DFT results

the gas-phase dissociation SeMe(OSiMe3)⁺ → SeMe + OSiMe3⁺ (rearranged)
functional: ωB97M-V//ωB97X-D3(BJ)
remark: not checked against measurements
ΔE_diss(0 K): 1.00 eV

WC in No. 187, B bound to the W vacancy
functional: PBEsol on rescaled r2SCAN geometries
remark: not checked against measurements
log₁₀(N_vac/N_host) for a trapped B fraction of 0.5 at T = 100 °C: -25.8
log₁₀(N_vac/N_host) for a trapped B fraction of 0.5 at T = 400 °C: -14.9
log₁₀(N_vac/N_host) for a trapped B fraction of 0.5 at T = 800 °C: -9.9

zinc-blende Si0.5Ge0.5 in No. 216, selenium-for-silicon substitution (Se_Si), an ordered alloy, charge +1, spin 1/2, about Td symmetry, nucleus: Ge with 4 Si at 2.40 Å, 3.78 Å from the atom with the most spin, mean of 12 alike
functional: HSE06
remark: the isotropic part lacks core polarization
a_iso(⁷³Ge): -6.94 MHz
⁷³Ge dipolar hyperfine constant T (A∥ = a_iso + 2T): -0.30 MHz

AlI3 adsorbed on Al-terminated γ-TiAl(110) precovered with 8.8 Cl per nm², 1.37 nm² cell
functional: rev-vdW-DF2
remark: the surface itself rearranges; the layer rearranges into a higher form than its reference, and a lower one may exist; the layer has a lower arrangement that the search missed; the search may have missed a lower arrangement of the layer; may include a further rebuilding of the surface; the layer is metastable
d_min(I–Al), adsorbate I to surface Al: 2.73 Å
largest Al-I bond length inside the adsorbate: 2.69 Å

Si30B8O72 glass (a borosilicate with cation ratio B:Si = 4:15), one N2 molecule, at one cell's bottleneck, in a ring of 6 Si, 2 B and 8 O atoms, centred 2.04 Å from the nearest atom of the undisturbed glass, closest contact N to O 2.47 Å, at the transition state
functional: r2SCAN+rVV10
remark: the glass is a bond-switching model
net charge of the molecule from Bader analysis: -0.03 e
bond distance within the molecule: 1.112 Å
largest shift in position of a host atom: 0.47 Å
strain energy of the glass network: 0.52 eV

breaking of the silicon–silicon bond in SiH3-SiH3 (a molecular model of silicon) by the OH⁻ ion in water, 6 further explicit waters, etchant at 1 mol/L, associative path
functional: B3LYP-D4/C-PCM
remark: this method missed its lab check
ΔG(lower → upper point) at T = 25 °C using the barrier-determining pair from ωB97M-V: 57.6 kJ mol⁻¹

bare Ge(001) slab with the (2×1) reconstruction, band of the twist of BH2 bonded to two Ge (one mode per cell) at the reacting site after the step BH3(g) → BH2* + H* (at the two atoms of one dimer (bare Ge and bare Ge)), 2.6 nm² cell
functional: PBEsol
remark: not checked against measurements; other bonds also changed, which the equation doesn't show; the product may have lower forms; rough, from few k-points
in-plane IR intensity per cell (x + y): 58 km/mol

sapphire (Al2O3), germanium–zinc complex (Ge_Al–Zn_Al), charge 0, atom: Zn with 6 O at 1.91 to 2.26 Å, part of the defect
functional: r2SCAN ΔSCF
remark: such values missed their lab check, which had only other elements
Zn 2p BE shift referenced to the zinc-on-aluminum defect with charge -1: 0.63 eV
initial-state Zn 2p binding-energy shift with respect to the Zn_Al defect with charge -1: 0.68 eV
final-state relaxation contribution to the Zn 2p BE shift (reference: Zn on the Al sublattice at charge -1): -0.05 eV

nitrogen interstitial close to the SiO2/Si3N4 interface, 3.1 Å into the amorphous Si3N4 from interface 1, bonded to 1 N + 2 Si at charge +1, bonded to 3 Si at charge -3
functional: HSE06
remark: one site in one model; this method missed its lab check
(0/-1) charge transition level above the a-Si3N4 VBM: 1.57 eV
thermodynamic transition level (0/-1), energy below the conduction band minimum of amorphous Si3N4: 2.87 eV
(0/-1) charge transition level above the a-SiO2 VBM: 3.99 eV
thermodynamic transition level (0/-1), energy below the conduction band minimum of amorphous SiO2: 3.48 eV
(-1/-3) charge transition level above the a-Si3N4 VBM: 3.24 eV
thermodynamic transition level (-1/-3), energy below the conduction band minimum of amorphous Si3N4: 1.21 eV

In2O3 (amorphous), In atom (with a share of the trapped electrons; neighbours O at 2.09, 2.14, 2.14 and 2.28 Å; nearest metal In at 3.08 Å; 1.81 Å from the defect) at an O vacancy with one H 3.8 Å away (charge -1; as H on metal; the missing O was bonded to 3 In; the metals nearest to the vacant site are In at 1.8 Å, In at 1.9 Å, In at 2.2 Å, In at 3.5 Å and In at 3.5 Å)
functional: r2SCAN ΔSCF
remark: not checked against measurements; a learned potential made the glass; it may ionize in a larger cell; metals trap two of the electrons, and in HSE06 such forms are almost never as stable as charge +1; without the cell's charged background, about 0.2 eV higher per unit of positive charge
ΔBE(In 3d) relative to the In mean in the defect-free film: -0.21 eV

Si2H6 adsorbed on Si-terminated tetragonal MoSi2(112) precovered with 14.5 F per nm², 1.24 nm² cell
functional: RPBE//rev-vdW-DF2
remark: the same calculation in rev-vdW-DF2 missed its lab check on clean surfaces; the surface itself rearranges; the layer rearranges into a lower form than its reference; may include a further rebuilding of the surface
chemisorption or physisorption energy (negative if bound): 0.22 eV
ΔE_ads relative to the clean surface (positive = weaker adsorption): 0.02 eV

clean Al(111) surface, Cl atom (bonded to Ta, and to Al of the surface; Cl-Ta 2.46 Å, Cl-surface Al 2.59 Å) of intact adsorbed TaCl5, coverage 0.91 per nm²
functional: PBEsol ΔSCF on r2SCAN+rVV10 geometries
remark: its lab check passed, but had no case like this
binding energy of the Cl 2p3/2 photoemission line (zero at the Fermi level, calibrated using one measured line): 198.49 eV

bixbyite Y2O3, fluorine–germanium complex (F_O–Ge_Y), charge 0, on the Y site with 6 O at 2.28 Å
functional: r2SCAN
q_Bader(O) averaged over 4 atoms 2.7 Å from the defect center: -1.42 e
Bader atomic charge at a single Y site (distance to defect centre: 2.8 Å): 2.23 e
Bader atomic charge at a single Y site (distance to defect centre: 2.9 Å): 2.21 e
Bader atomic charge at a single Y site (distance to defect centre: 3.1 Å): 2.21 e
q_Bader(O) averaged over 2 atoms 3.4 Å from the defect center: -1.44 e
Bader atomic charge at a single O site (distance to defect centre: 3.5 Å): -1.47 e

the aqueous cleavage of the Si-F bond of Si(SiH3)3-F (a cluster model of silicon after a halogen's etch) by OH⁻, 6 further explicit waters, etchant at 1 mol/L, associative path
functional: r2SCAN-D4/SMD//B3LYP-D4
remark: this method missed its lab check
overall free-energy barrier ΔG‡ (25 °C, largest climb from the reactants or any earlier minimum): 11.6 kJ mol⁻¹
decadic logarithm of the Eyring–Polanyi rate per bond in s⁻¹ at 25 °C with etchant at 1 mol dm⁻³: 10.8

zirconium adatom on ruthenium (0001)
functional: transition-state theory on PBEsol with r2SCAN+rVV10's prefactor
remark: the same calculation in r2SCAN+rVV10 missed its lab check on barriers
hopping rate per path in the easiest direction at 25 °C: 740000 s⁻¹
hopping rate per path in the easiest direction at 100 °C: 1.5e+07 s⁻¹
hopping rate per path in the easiest direction at 250 °C: 4.7e+08 s⁻¹
hopping rate per path in the easiest direction at 400 °C: 3.2e+09 s⁻¹

amorphous phase of InGaZnO4, one Kr atom, at one cell's bottleneck, centred 1.62 Å from the nearest atom of the undisturbed glass, closest contact Kr to Zn 2.59 Å
functional: r2SCAN+rVV10
remark: a learned potential made the glass; bonds of the glass change; a lower path may be missing
diffusion jump length λ: 0.7 Å
largest shift in position of a glass atom from before to after the hop: 1.5 Å
Em of that single hop from its higher-energy site (coarser settings): 0.06 eV
activation energy for that single hop out of the deeper well (coarser computational settings): 0.37 eV